First-principles data

MgCd4Se5 (space group I-4), Cd vacancy (V(Cd)) / r²SCAN+rVV10 with HSE06 band edges / no-phonon line energy for electron trapping by the defect in charge state -1 0.84 eV / Franck-Condon shift dFC for capture of an electron by a center of charge -1 0.49 eV / mean energy of the phonons coupled to electron capture by a center of charge -1 18 meV / lower bound to the Huang-Rhys S factor for electron capture at a centre in charge state -1 27.3 / classical barrier for nonradiative electron capture in the -1 charge state 0.06 eV
HfSiO4 (space group I41/amd), F on O's site next to interstitial H / hybrid DFT (HSE06) (remark: shallow levels aren't counted) / highest stable q 2 e
ilmenite TiSnO3, Sn and Ti on each other's sites, charge: 0 / r²SCAN+rVV10 / site-exchange energy for two neighboring atoms 3.70 eV
weberite-type Y3TaO7 (space group C2221), (110)-oriented surface, O-terminated, with 2 O beneath, from the bulk band edges / hybrid DFT (HSE06) / IP 7.04 eV
NdGa3(BO3)4 (space group R32), B vacancy, site 9e at 0.44 0 0.5, in the growth that favours it most / r²SCAN with HSE06 band edges / E_form at the VBM (q = -3) 12.17 eV
K4ZnAs2 (space group R-3m), K self-interstitial (K(i)), growth conditions most conducive to defect formation / r²SCAN+rVV10 with HSE06 band edges / E_form at the VBM (q = +1) -1.25 eV / E_form at the VBM (q = 0) 0.12 eV
BaMg2OsH8 (space group P42/mmc), (101)-oriented surface, terminated by half a plane of H, with H beneath, from the bulk band edges / hybrid DFT (HSE06) / IP 5.79 eV
GdxCa1−xTiO3 (x = 0.75) (space group Pnma), random alloy / r²SCAN+U / mixing energy per atom (ΔE_mix) 1.1 meV atom⁻¹ / interaction parameter Ω 0.030 eV per shared site / total spin moment per atom 0.90 μB per atom / mass per unit volume 6.35 g/cm3 / relative volume deviation from Vegard's law 0.2 %